Q: What does r2SCAN+rVV10 give for CrLaF6 (Fm-3m)?
A: The ΔH_f is -3.72 eV/atom.